When V_In in Ag₂InAlTe₄ (space group No. 82) is calculated with HSE06 hybrid DFT, the (3−/2−) charge transition level above the VBM is 1.00 eV and the (3−/2−) charge transition level below the CBM is 0.52 eV.
We ran r2SCAN meta-GGA on the (101̄1) face of Sr₃LaRhO₆ (space group No. 167) (terminated by half a layer of Rh over O, from the bulk band edges) and found that its ionization energy is 4.04 eV.
We ran HSE06 hybrid DFT on the Ge_Al–Zn_Al pair in wurtzite aluminium nitride and found that its binding energy of the complex for Ge_Al[+] + Zn_Al[0] ⇌ (Ge_Al–Zn_Al)[+] (positive means attraction) is 0.11 eV, its binding energy of the complex for Ge_Al[+] + Zn_Al[−] ⇌ (Ge_Al–Zn_Al)[0] (positive means attraction) is 0.60 eV and its binding energy of the complex for Ge_Al[−] + Zn_Al[−] ⇌ (Ge_Al–Zn_Al)[2−] (positive means attraction) is -0.23 eV.
When Te_Sb in TaRuSb (space group No. 216) is calculated with HSE06 hybrid DFT (remark: further charges may be stable), the (0/+) charge transition level above the VBM is 1.29 eV and the (0/+) charge transition level below the CBM is 0.00 eV.
When Mn on Y's site in Sr6Y2Al4O15 (space group C2) is calculated with r²SCAN with HSE06 band edges, the ZPL position for hole capture by a center of charge -1 is 2.86 eV, the relaxation energy for hole capture in charge state -1 is 1.40 eV, the mean energy of the phonons coupled to hole capture by a centre of charge -1 is 56 meV, the lower bound on the Huang–Rhys factor S for hole capture in charge state -1 is 25.1, the classical hole capture barrier from the configuration coordinate diagram (initial charge -1) is 0.38 eV and the emission peak energy for radiative hole capture in charge state -1 is 1.46 eV.
We ran r2SCAN meta-GGA on the (100) surface of MgNbF6 (space group C2/m) (ending in half a plane of F over 2 F and MgNb) and found that its energy of occupied surface states above the valence band maximum is 0.43 eV and its half the trace of the surface stress tensor (tensile positive) is 0.4 N/m.
When the (1 0 0) face of IrAsS₄ (space group No. 12) (terminated by S over S and IrAs, from the bulk band edges) is calculated with HSE06 hybrid DFT, the electron affinity is 5.47 eV.
When N on Si's site next to Zn on Si's site in diamond cubic Si (space group Fd-3m) is calculated with HSE06 hybrid DFT, the net magnetic moment of the defect with charge 0 is 1 μB and the net magnetic moment of the defect with charge -1 is 0 μB.
We ran r2SCAN meta-GGA on the (0 0 1) face of HfTi₃N (space group No. 31) (terminated by N over HfTi₃) and found that its workfunction is 4.45 eV.
When the (101) surface of Al2GeO5 (space group Pnnm) (ending in O over O and AlGe, from the bulk band edges) is calculated with r2SCAN meta-GGA, the ionization energy is 8.00 eV.
When Mg on Hf's site next to Mg on Hf's site in HfO2 (space group Pca21) is calculated with HSE06 hybrid DFT (remark: the host may rearrange around Mg_Hf–Mg_Hf(0); the host may rearrange around Mg_Hf(0)), the binding energy of the complex for Mg_Hf[0] + Mg_Hf[0] ⇌ (Mg_Hf–Mg_Hf)[0] (positive means attraction) is 1.49 eV.
When the (10-10) surface of SrNiF6 (space group R-3m) (ending in F (out of 3 F) over 2 F (out of 3 F) and SrNi) is calculated with r²SCAN+U, the E_surf is 0.34 J/m^2.
When V_O in Na₂Ca₃B₅O₈(SO₄)₂(OH)₂Cl (space group No. 15) (Wyckoff position 8f (0.22, 0.03, 0.39)) is calculated with HSE06 hybrid DFT (remark: further charges may be stable), the (0/2+) charge transition level above the VBM is 2.84 eV and the (0/2+) charge transition level below the CBM is 4.67 eV.
We ran r2SCAN meta-GGA on a small hole polaron in CdGa₄P₄S (space group No. 160) (remark: no self-trapped carrier was found) and found that its trapping energy E_trap is 0.00 eV.
When the (0 0 1) face of Ba₂Ga₂SiO₇ (space group No. 4) (terminated by BaO over GaO, from the bulk band edges) is calculated with r2SCAN meta-GGA, the ionization energy is 5.58 eV.
When a chemically disordered alloy of Sc₀.₂₅Gd₀.₇₅AlO₃ (space group No. 62) is calculated with r2SCAN meta-GGA, the atomic volume is 10.2 Å3/atom.